Relaxed structures from a DFT study of atomic Cl adsorbed on Si-terminated CoSi2(111) precovered with 3.6 CO per nm²

They can include metastable forms and reference structures, such as a clean host or a free molecule. Learned potentials proposed many of the starting structures, and made any amorphous part.

A slab (C4ClCo36O4Si72), relaxed in rev-vdW-DF2 with the first 54 atoms held:
117
Lattice="11.3475 0 0 -5.6737 9.8272 0 0 0 27.5" pbc="T T F"
Si 0 2.184 6
Si 3.783 2.184 6
Si 7.565 2.184 6
Si -1.891 5.46 6
Si 1.891 5.46 6
Si 5.674 5.46 6
Si -3.782 8.735 6
Si 0 8.735 6
Si 3.783 8.735 6
Co 1.891 1.092 6.772
Co 5.674 1.092 6.772
Co 9.456 1.092 6.772
Co 0 4.368 6.772
Co 3.783 4.368 6.772
Co 7.565 4.368 6.772
Co -1.891 7.643 6.772
Co 1.891 7.643 6.772
Co 5.674 7.643 6.772
Si 0 0 7.544
Si 3.783 0 7.544
Si 7.565 0 7.544
Si -1.891 3.276 7.544
Si 1.891 3.276 7.544
Si 5.674 3.276 7.544
Si -3.783 6.552 7.544
Si 0 6.552 7.544
Si 3.783 6.552 7.544
Si 1.891 1.092 9.088
Si 5.674 1.092 9.088
Si 9.456 1.092 9.088
Si 0 4.368 9.088
Si 3.783 4.368 9.088
Si 7.565 4.368 9.088
Si -1.891 7.643 9.088
Si 1.891 7.643 9.088
Si 5.674 7.643 9.088
Co 0 0 9.861
Co 3.783 0 9.861
Co 7.565 0 9.861
Co -1.891 3.276 9.861
Co 1.891 3.276 9.861
Co 5.674 3.276 9.861
Co -3.783 6.552 9.861
Co 0 6.552 9.861
Co 3.783 6.552 9.861
Si 0 2.184 10.633
Si 3.783 2.184 10.633
Si 7.565 2.184 10.633
Si -1.891 5.46 10.633
Si 1.891 5.46 10.633
Si 5.674 5.46 10.633
Si -3.782 8.735 10.633
Si 0 8.735 10.633
Si 3.783 8.735 10.633
Si 7.54 0.014 12.181
Si -1.884 3.292 12.178
Si 1.882 3.299 12.167
Si 5.65 3.271 12.171
Si 3.789 6.546 12.17
Si -3.784 6.577 12.168
Si -0.026 6.555 12.174
Si -1.884 9.818 12.166
Si 5.661 9.801 12.175
Co 0.011 2.162 12.928
Co 3.753 2.179 12.941
Co 7.558 2.216 12.945
Co 1.883 5.494 12.95
Co 5.688 5.451 12.939
Co 3.749 8.721 12.943
Co -1.917 5.486 13.003
Co -3.769 8.747 12.988
Co -0.01 8.721 12.993
Si -0.003 4.366 13.648
Si 1.883 1.095 13.718
Si 5.662 1.101 13.686
Si 9.445 1.093 13.675
Si 3.768 4.38 13.681
Si 7.559 4.383 13.739
Si 5.661 7.643 13.685
Si 1.87 7.647 13.757
Si -1.896 7.653 13.782
Si 0.024 2.141 15.209
Si 3.717 2.206 15.209
Si 7.549 2.253 15.224
Si 5.669 5.424 15.212
Si 1.858 5.521 15.249
Si 3.721 8.714 15.22
Si -1.908 5.48 15.31
Si 0.002 8.701 15.294
Si -3.8 8.78 15.266
Co -0.016 4.332 15.906
Co 5.655 1.115 15.987
Co 9.432 1.087 15.983
Co 3.757 4.38 15.996
Co 5.646 7.646 15.995
Co 1.867 1.084 16.346
Co 7.552 4.379 16.34
Co -1.908 7.662 16.346
Co 1.858 7.66 16.338
Si 3.854 0.086 16.613
Si 7.543 0.127 16.618
Si -1.808 3.215 16.623
Si 5.561 3.244 16.65
Si 1.864 3.377 16.62
Si 3.841 6.5 16.645
Si 7.45 6.6 16.616
Si 5.549 9.78 16.646
Si -0.012 6.385 16.892
C 1.8 1.137 18.092
C 7.595 4.327 18.089
C -2.149 7.875 18.07
C 2.109 7.89 18.057
Cl -0.031 5.831 18.942
O 7.611 4.303 19.25
O -2.347 8.04 19.202
O 2.298 8.046 19.192
O 1.768 1.174 19.252

A slab (C4ClCo36O4Si72), relaxed in rev-vdW-DF2 with the first 54 atoms held:
117
Lattice="11.3475 0 0 -5.6737 9.8272 0 0 0 27.5" pbc="T T F"
Si 0 2.184 6
Si 3.783 2.184 6
Si 7.565 2.184 6
Si -1.891 5.46 6
Si 1.891 5.46 6
Si 5.674 5.46 6
Si -3.782 8.735 6
Si 0 8.735 6
Si 3.783 8.735 6
Co 1.891 1.092 6.772
Co 5.674 1.092 6.772
Co 9.456 1.092 6.772
Co 0 4.368 6.772
Co 3.783 4.368 6.772
Co 7.565 4.368 6.772
Co -1.891 7.643 6.772
Co 1.891 7.643 6.772
Co 5.674 7.643 6.772
Si 0 0 7.544
Si 3.783 0 7.544
Si 7.565 0 7.544
Si -1.891 3.276 7.544
Si 1.891 3.276 7.544
Si 5.674 3.276 7.544
Si -3.783 6.552 7.544
Si 0 6.552 7.544
Si 3.783 6.552 7.544
Si 1.891 1.092 9.088
Si 5.674 1.092 9.088
Si 9.456 1.092 9.088
Si 0 4.368 9.088
Si 3.783 4.368 9.088
Si 7.565 4.368 9.088
Si -1.891 7.643 9.088
Si 1.891 7.643 9.088
Si 5.674 7.643 9.088
Co 0 0 9.861
Co 3.783 0 9.861
Co 7.565 0 9.861
Co -1.891 3.276 9.861
Co 1.891 3.276 9.861
Co 5.674 3.276 9.861
Co -3.783 6.552 9.861
Co 0 6.552 9.861
Co 3.783 6.552 9.861
Si 0 2.184 10.633
Si 3.783 2.184 10.633
Si 7.565 2.184 10.633
Si -1.891 5.46 10.633
Si 1.891 5.46 10.633
Si 5.674 5.46 10.633
Si -3.782 8.735 10.633
Si 0 8.735 10.633
Si 3.783 8.735 10.633
Si 7.557 0.006 12.149
Si 3.79 0.02 12.182
Si -1.882 3.27 12.169
Si 1.871 3.288 12.181
Si 5.661 3.261 12.182
Si 0.01 6.548 12.169
Si 3.775 6.57 12.165
Si 7.545 6.564 12.182
Si 5.655 9.825 12.165
Co 7.577 2.171 12.939
Co -1.893 5.462 12.91
Co 5.645 5.451 12.947
Co 0.017 8.733 12.939
Co -3.788 8.766 12.947
Co -0.006 2.165 12.994
Co 3.753 2.202 13.002
Co 1.905 5.476 12.994
Co 3.75 8.755 12.981
Si 5.671 1.095 13.691
Si 9.444 1.099 13.727
Si -0.012 4.376 13.697
Si 7.558 4.373 13.662
Si -1.899 7.648 13.662
Si 5.667 7.649 13.665
Si 1.879 7.652 13.727
Si 1.879 1.096 13.764
Si 3.774 4.378 13.764
Si 7.594 2.193 15.213
Si -1.944 5.491 15.187
Si 5.675 5.451 15.244
Si -3.773 8.741 15.245
Si 0.008 8.708 15.213
Si -0.049 2.17 15.28
Si 3.753 2.203 15.298
Si 1.88 5.512 15.28
Si 3.717 8.775 15.256
Co 5.649 7.659 15.944
Co 5.658 1.103 15.999
Co -0.021 4.381 16.004
Co 7.547 4.37 15.959
Co -1.901 7.66 15.959
Co 1.871 1.107 16.354
Co 9.442 1.104 16.362
Co 3.761 4.381 16.354
Co 1.875 7.653 16.362
Si 7.455 0.066 16.649
Si 1.782 3.341 16.629
Si 3.866 6.618 16.623
Si 5.66 9.724 16.623
Si 5.766 3.242 16.652
Si -1.927 3.415 16.669
Si -0.137 6.515 16.669
Si -1.814 9.767 16.652
Si 7.554 6.56 16.778
C 1.915 1.092 18.106
C 9.474 1.14 18.11
C 3.797 4.362 18.106
C 1.859 7.612 18.11
Cl 7.494 6.595 18.883
O 1.934 1.101 19.266
O 9.498 1.148 19.271
O 3.801 4.35 19.267
O 1.864 7.591 19.271

A slab (C4ClCo36O4Si72), relaxed in rev-vdW-DF2 with the first 54 atoms held:
117
Lattice="11.3475 0 0 -5.6737 9.8272 0 0 0 27.5" pbc="T T F"
Si 0 2.184 6
Si 3.783 2.184 6
Si 7.565 2.184 6
Si -1.891 5.46 6
Si 1.891 5.46 6
Si 5.674 5.46 6
Si -3.782 8.735 6
Si 0 8.735 6
Si 3.783 8.735 6
Co 1.891 1.092 6.772
Co 5.674 1.092 6.772
Co 9.456 1.092 6.772
Co 0 4.368 6.772
Co 3.783 4.368 6.772
Co 7.565 4.368 6.772
Co -1.891 7.643 6.772
Co 1.891 7.643 6.772
Co 5.674 7.643 6.772
Si 0 0 7.544
Si 3.783 0 7.544
Si 7.565 0 7.544
Si -1.891 3.276 7.544
Si 1.891 3.276 7.544
Si 5.674 3.276 7.544
Si -3.783 6.552 7.544
Si 0 6.552 7.544
Si 3.783 6.552 7.544
Si 1.891 1.092 9.088
Si 5.674 1.092 9.088
Si 9.456 1.092 9.088
Si 0 4.368 9.088
Si 3.783 4.368 9.088
Si 7.565 4.368 9.088
Si -1.891 7.643 9.088
Si 1.891 7.643 9.088
Si 5.674 7.643 9.088
Co 0 0 9.861
Co 3.783 0 9.861
Co 7.565 0 9.861
Co -1.891 3.276 9.861
Co 1.891 3.276 9.861
Co 5.674 3.276 9.861
Co -3.783 6.552 9.861
Co 0 6.552 9.861
Co 3.783 6.552 9.861
Si 0 2.184 10.633
Si 3.783 2.184 10.633
Si 7.565 2.184 10.633
Si -1.891 5.46 10.633
Si 1.891 5.46 10.633
Si 5.674 5.46 10.633
Si -3.782 8.735 10.633
Si 0 8.735 10.633
Si 3.783 8.735 10.633
Si -0.014 0.026 12.153
Si 3.754 0 12.165
Si 7.563 0.018 12.18
Si 1.892 3.281 12.151
Si 5.645 3.292 12.176
Si 9.447 3.27 12.159
Si 3.77 6.537 12.169
Si -3.78 6.564 12.162
Si -0.027 6.56 12.167
Co 3.787 8.73 12.942
Co -0.016 8.755 12.932
Co 0.012 2.205 12.986
Co 3.76 2.174 12.98
Co 7.541 2.21 12.975
Co -1.904 5.442 12.99
Co 1.86 5.456 12.953
Co 5.682 5.478 13
Co -3.821 8.756 12.989
Si 1.878 1.102 13.724
Si 5.66 1.101 13.725
Si 9.446 1.095 13.668
Si -0.014 4.377 13.709
Si 3.766 4.376 13.696
Si 7.552 4.378 13.734
Si -1.905 7.653 13.677
Si 1.874 7.653 13.677
Si 5.653 7.652 13.708
Si 7.527 2.2 15.249
Si 1.82 5.474 15.22
Si 3.772 8.7 15.214
Si -0.012 8.77 15.197
Si 3.743 2.136 15.256
Si 0.03 2.228 15.254
Si -1.885 5.446 15.27
Si 5.671 5.503 15.285
Si -3.861 8.752 15.255
Co 9.456 1.106 15.975
Co 3.756 4.374 16.012
Co -1.921 7.658 15.978
Co 1.864 7.651 16.008
Co 5.685 1.119 16.104
Co 1.862 1.094 16.371
Co -0.026 4.384 16.381
Co 7.56 4.389 16.376
Co 5.642 7.644 16.38
Si 11.231 0.043 16.616
Si 9.442 3.183 16.622
Si 1.95 3.341 16.643
Si 5.586 3.309 16.586
Si 1.951 9.808 16.592
Si 3.655 6.511 16.664
Si -3.704 6.626 16.657
Si -0.025 6.682 16.657
Si -1.897 9.75 16.66
C 1.737 1.078 18.112
C -0.066 4.428 18.124
C 7.536 4.378 18.122
C 5.632 7.607 18.125
Cl 4.95 0.553 18.393
O 1.658 1.075 19.272
O -0.092 4.444 19.286
O 7.52 4.37 19.284
O 5.631 7.595 19.287

A slab (C4ClCo36O4Si72), relaxed in rev-vdW-DF2 with the first 54 atoms held:
117
Lattice="11.3475 0 0 -5.6737 9.8272 0 0 0 27.5" pbc="T T F"
Si 0 2.184 6
Si 3.783 2.184 6
Si 7.565 2.184 6
Si -1.891 5.46 6
Si 1.891 5.46 6
Si 5.674 5.46 6
Si -3.782 8.735 6
Si 0 8.735 6
Si 3.783 8.735 6
Co 1.891 1.092 6.772
Co 5.674 1.092 6.772
Co 9.456 1.092 6.772
Co 0 4.368 6.772
Co 3.783 4.368 6.772
Co 7.565 4.368 6.772
Co -1.891 7.643 6.772
Co 1.891 7.643 6.772
Co 5.674 7.643 6.772
Si 0 0 7.544
Si 3.783 0 7.544
Si 7.565 0 7.544
Si -1.891 3.276 7.544
Si 1.891 3.276 7.544
Si 5.674 3.276 7.544
Si -3.783 6.552 7.544
Si 0 6.552 7.544
Si 3.783 6.552 7.544
Si 1.891 1.092 9.088
Si 5.674 1.092 9.088
Si 9.456 1.092 9.088
Si 0 4.368 9.088
Si 3.783 4.368 9.088
Si 7.565 4.368 9.088
Si -1.891 7.643 9.088
Si 1.891 7.643 9.088
Si 5.674 7.643 9.088
Co 0 0 9.861
Co 3.783 0 9.861
Co 7.565 0 9.861
Co -1.891 3.276 9.861
Co 1.891 3.276 9.861
Co 5.674 3.276 9.861
Co -3.783 6.552 9.861
Co 0 6.552 9.861
Co 3.783 6.552 9.861
Si 0 2.184 10.633
Si 3.783 2.184 10.633
Si 7.565 2.184 10.633
Si -1.891 5.46 10.633
Si 1.891 5.46 10.633
Si 5.674 5.46 10.633
Si -3.782 8.735 10.633
Si 0 8.735 10.633
Si 3.783 8.735 10.633
Si 0.009 0.011 12.183
Si 3.776 0.024 12.161
Si 1.896 3.272 12.167
Si 5.667 3.28 12.154
Si 9.437 3.295 12.184
Si 3.761 6.537 12.173
Si 7.563 6.536 12.18
Si 0.006 6.562 12.176
Si 1.869 9.82 12.168
Co -0.009 2.212 12.946
Co 7.54 2.177 12.941
Co 5.649 5.444 12.949
Co -3.761 8.731 12.939
Co 3.776 8.731 12.909
Co 3.797 2.204 12.984
Co 1.884 5.433 12.994
Co -1.875 5.478 13.001
Co -0.033 8.754 12.983
Si 1.882 1.097 13.678
Si 5.665 1.101 13.723
Si 9.445 1.09 13.675
Si 3.776 4.377 13.747
Si 7.552 4.37 13.697
Si 1.885 7.646 13.668
Si 5.666 7.644 13.657
Si -0.005 4.372 13.762
Si -1.901 7.653 13.755
Si -0.056 2.201 15.227
Si 7.526 2.155 15.214
Si 5.595 5.483 15.238
Si -3.801 8.722 15.221
Si 3.787 8.73 15.193
Si 3.806 2.217 15.255
Si -1.899 5.483 15.296
Si 1.914 5.463 15.291
Si -0.035 8.789 15.267
Co 1.863 7.666 15.946
Co 5.668 7.657 15.948
Co 1.869 1.108 15.983
Co 9.431 1.103 15.993
Co 7.546 4.378 15.999
Co 5.645 1.105 16.355
Co -0.025 4.386 16.35
Co 3.756 4.385 16.351
Co -1.912 7.66 16.357
Si 11.315 -0.001 16.632
Si 3.664 0.062 16.629
Si 1.853 3.19 16.602
Si 5.752 3.343 16.641
Si 0.081 6.631 16.629
Si 9.341 3.221 16.655
Si 7.435 6.519 16.654
Si 1.979 9.782 16.651
Si 3.769 6.717 16.849
C 5.694 1.026 18.102
C 3.739 4.12 18.082
C -0.077 4.403 18.101
C -1.952 7.604 18.106
Cl 3.751 7.112 18.926
O 3.728 3.894 19.22
O 5.713 0.977 19.262
O -0.103 4.415 19.261
O -1.966 7.572 19.266

A slab (C4Co36O4Si72), relaxed in rev-vdW-DF2 with the first 54 atoms held:
116
Lattice="11.3475 0 0 -5.6737 9.8272 0 0 0 27.5" pbc="T T F"
Si 0 2.184 6
Si 3.783 2.184 6
Si 7.565 2.184 6
Si -1.891 5.46 6
Si 1.891 5.46 6
Si 5.674 5.46 6
Si -3.782 8.735 6
Si 0 8.735 6
Si 3.783 8.735 6
Co 1.891 1.092 6.772
Co 5.674 1.092 6.772
Co 9.456 1.092 6.772
Co 0 4.368 6.772
Co 3.783 4.368 6.772
Co 7.565 4.368 6.772
Co -1.891 7.643 6.772
Co 1.891 7.643 6.772
Co 5.674 7.643 6.772
Si 0 0 7.544
Si 3.783 0 7.544
Si 7.565 0 7.544
Si -1.891 3.276 7.544
Si 1.891 3.276 7.544
Si 5.674 3.276 7.544
Si -3.783 6.552 7.544
Si 0 6.552 7.544
Si 3.783 6.552 7.544
Si 1.891 1.092 9.088
Si 5.674 1.092 9.088
Si 9.456 1.092 9.088
Si 0 4.368 9.088
Si 3.783 4.368 9.088
Si 7.565 4.368 9.088
Si -1.891 7.643 9.088
Si 1.891 7.643 9.088
Si 5.674 7.643 9.088
Co 0 0 9.861
Co 3.783 0 9.861
Co 7.565 0 9.861
Co -1.891 3.276 9.861
Co 1.891 3.276 9.861
Co 5.674 3.276 9.861
Co -3.783 6.552 9.861
Co 0 6.552 9.861
Co 3.783 6.552 9.861
Si 0 2.184 10.633
Si 3.783 2.184 10.633
Si 7.565 2.184 10.633
Si -1.891 5.46 10.633
Si 1.891 5.46 10.633
Si 5.674 5.46 10.633
Si -3.782 8.735 10.633
Si 0 8.735 10.633
Si 3.783 8.735 10.633
Si 3.784 0.021 12.177
Si 7.551 0.008 12.151
Si 11.323 -0.001 12.161
Si -1.888 3.274 12.167
Si 1.865 3.291 12.173
Si 5.656 3.264 12.177
Si 0.003 6.549 12.167
Si 3.77 6.573 12.161
Si 7.536 6.568 12.182
Co 7.571 2.178 12.947
Co -1.902 5.465 12.91
Co 5.64 5.454 12.949
Co 0.007 8.733 12.947
Co -3.795 8.767 12.949
Co -0.012 2.168 12.997
Co 3.748 2.203 13
Co 1.899 5.478 12.997
Co 3.749 8.754 12.992
Si 1.873 1.099 13.748
Si 5.664 1.097 13.693
Si 9.438 1.1 13.723
Si -0.019 4.378 13.693
Si 3.767 4.379 13.748
Si 7.551 4.375 13.676
Si -1.904 7.651 13.676
Si 1.875 7.654 13.723
Si 5.66 7.651 13.686
Si 7.59 2.2 15.219
Si 5.655 5.446 15.232
Si -1.939 5.487 15.171
Si -0.002 8.705 15.219
Si -3.78 8.757 15.232
Si -0.058 2.169 15.28
Si 3.748 2.203 15.291
Si 1.875 5.516 15.281
Si 3.716 8.773 15.266
Co 5.652 1.104 16.005
Co -0.029 4.383 16.006
Co 7.539 4.379 16.002
Co -1.915 7.66 16.002
Co 5.65 7.656 15.993
Co 1.867 1.109 16.364
Co 9.435 1.104 16.371
Co 3.755 4.378 16.364
Co 1.87 7.654 16.371
Si 7.45 0.065 16.644
Si 1.776 3.341 16.619
Si 3.854 6.611 16.635
Si 7.553 6.558 16.642
Si 5.657 9.735 16.634
Si 5.75 3.238 16.651
Si -1.926 3.411 16.67
Si -0.135 6.513 16.67
Si -1.821 9.779 16.651
C 1.924 1.11 18.11
C 9.439 1.147 18.117
C 3.78 4.321 18.11
C 1.834 7.626 18.117
O 1.952 1.117 19.272
O 9.438 1.161 19.279
O 3.785 4.287 19.272
O 1.821 7.617 19.279
